DFT results

trigonal W4Sb2Se11 in P312, no. 149 by optB86b-vdW → crystallographic density D_x 7.86 g cm⁻³, formation energy with respect to competing phases 19 meV per atom
trigonal BiScIrO6 in P-31c, no. 163 by r2SCAN+rVV10 → crystallographic density D_x 7.75 g cm⁻³, formation energy with respect to competing phases 52 meV per atom, cohesive energy of the solid 5.27 eV per atom
cubic In2Tc2O7 in Fd-3m, no. 227 by r2SCAN → crystallographic density D_x 7.01 g cm⁻³, formation energy with respect to competing phases 43 meV per atom, cohesive energy of the solid 5.09 eV per atom
Sn2C in Cmcm by r2SCAN → crystallographic density D_x 5.77 g cm⁻³, formation energy with respect to competing phases 360 meV per atom, cohesive energy of the solid 4.35 eV per atom, D(E_F) 0.32 per eV per atom
tetragonal Pt2TiGe in I4/mmm, no. 139 by r2SCAN → crystallographic density D_x 13.93 g cm⁻³, formation energy with respect to competing phases 208 meV per atom, cohesive energy of the solid 5.64 eV per atom, D(E_F) 0.56 per eV per atom
monoclinic NbAsO3 in P21, no. 4 by r2SCAN+rVV10 → crystallographic density D_x 4.96 g cm⁻³, formation energy with respect to competing phases 121 meV per atom, cohesive energy of the solid 5.82 eV per atom, D(E_F) 0.02 per eV per atom
Fe2RuPdP4 in Pm by r2SCAN+rVV10 → crystallographic density D_x 7.32 g cm⁻³, formation energy with respect to competing phases 98 meV per atom, cohesive energy of the solid 4.85 eV per atom, D(E_F) 0.28 per eV per atom
tetragonal SrMnGa2O6 in P42/mmc, no. 131 by r2SCAN+U → crystallographic density D_x 5.11 g cm⁻³, formation energy with respect to competing phases 184 meV per atom
monoclinic WSe4 in C2/m, no. 12, treated as non-magnetic by r2SCAN+rVV10 → crystallographic density D_x 6.81 g cm⁻³, cohesive energy of the solid 4.12 eV per atom
RhSi3 in Cmce by r2SCAN → crystallographic density D_x 5.13 g cm⁻³, cohesive energy of the solid 5.10 eV per atom, D(E_F) 0.306 per eV per atom
MgBeTe2 in Pmn21 by r2SCAN+rVV10 → crystallographic density D_x 4.94 g cm⁻³, formation energy with respect to competing phases 51 meV per atom, cohesive energy of the solid 3.37 eV per atom
monoclinic NiTiSiO5 in P21/m, no. 11 by r2SCAN+U → crystallographic density D_x 3.78 g cm⁻³, formation energy with respect to competing phases 21 meV per atom
Zn2ZrS4 in Cm by r2SCAN+rVV10 → crystallographic density D_x 4.04 g cm⁻³, formation energy with respect to competing phases 17 meV per atom, cohesive energy of the solid 4.40 eV per atom
cubic Ba3Co3Fe2O12 in Ia-3d, no. 230 by r2SCAN+U → crystallographic density D_x 5.40 g cm⁻³, formation energy with respect to competing phases 136 meV per atom
monoclinic RuReO4 in P21, no. 4 by r2SCAN → crystallographic density D_x 9.13 g cm⁻³, formation energy with respect to competing phases 41 meV per atom, cohesive energy of the solid 5.63 eV per atom, D(E_F) 0.15 per eV per atom
YNbF6 in Fm-3m by r2SCAN → crystallographic density D_x 3.18 g cm⁻³, formation energy with respect to competing phases 148 meV per atom, cohesive energy of the solid 5.63 eV per atom
cubic Ni2GaO4 in Fd-3m, no. 227 by r2SCAN+U → crystallographic density D_x 6.00 g cm⁻³, D(E_F) 0.385 per eV per atom
triclinic Nb2SiO5 in P-1, no. 2 by r2SCAN → crystallographic density D_x 5.17 g cm⁻³, formation energy with respect to competing phases 19 meV per atom, cohesive energy of the solid 6.70 eV per atom
monoclinic Na3Sr5Nb4V4O24 in C2, no. 5 by r2SCAN → crystallographic density D_x 5.06 g cm⁻³, cohesive energy of the solid 6.06 eV per atom, D(E_F) 0.083 per eV per atom
AsTeO4Br in Pmn21 by r2SCAN+rVV10 → crystallographic density D_x 4.30 g cm⁻³, cohesive energy of the solid 3.65 eV per atom
rhombohedral ZnMn2WO6 in R3, no. 146 by r2SCAN+U+rVV10 → crystallographic density D_x 6.81 g cm⁻³
orthorhombic MnFeIn2O6 in Pnma, no. 62 by r2SCAN+U+rVV10 → crystallographic density D_x 6.23 g cm⁻³, formation energy with respect to competing phases 1 meV per atom
Eu3Dy2Si3 in P63/mcm by r2SCAN → crystallographic density D_x 6.67 g cm⁻³, formation energy with respect to competing phases 56 meV per atom, D(E_F) 0.72 per eV per atom
rhombohedral Er2MnAl3 in R-3m, no. 166 by r2SCAN → crystallographic density D_x 6.68 g cm⁻³, formation energy with respect to competing phases -29 meV per atom, D(E_F) 0.49 per eV per atom
trigonal KLi3Ti2F12 in P312, no. 149 by r2SCAN → crystallographic density D_x 1.10 g cm⁻³, formation energy with respect to competing phases 135 meV per atom, cohesive energy of the solid 4.80 eV per atom
monoclinic RuSi2O6 in P21, no. 4 by r2SCAN → crystallographic density D_x 4.02 g cm⁻³, formation energy with respect to competing phases 51 meV per atom, cohesive energy of the solid 5.99 eV per atom, D(E_F) 0.08 per eV per atom
monoclinic BaCo2NbN3 in Cm, no. 8 by r2SCAN → crystallographic density D_x 6.63 g cm⁻³, formation energy with respect to competing phases 99 meV per atom, cohesive energy of the solid 5.27 eV per atom, D(E_F) 0.13 per eV per atom
monoclinic RbCrV2O7 in P2/c, no. 13 by r2SCAN+U → crystallographic density D_x 4.23 g cm⁻³, formation energy with respect to competing phases 4 meV per atom
monoclinic LiFe21O32 in C2, no. 5 by r2SCAN+U → crystallographic density D_x 4.80 g cm⁻³, formation energy with respect to competing phases 22 meV per atom
tetragonal GaAl2V3O12 in I-4, no. 82 by HSE06 → crystallographic density D_x 2.07 g cm⁻³, formation energy with respect to competing phases 1 meV per atom
Ti2TaC2 in R-3m by r2SCAN → crystallographic density D_x 8.09 g cm⁻³, formation energy with respect to competing phases 64 meV per atom, cohesive energy of the solid 7.32 eV per atom, D(E_F) 0.43 per eV per atom
Ag2ScSbO5 in Pnna by r2SCAN+rVV10 → crystallographic density D_x 6.61 g cm⁻³, formation energy with respect to competing phases 76 meV per atom, cohesive energy of the solid 4.79 eV per atom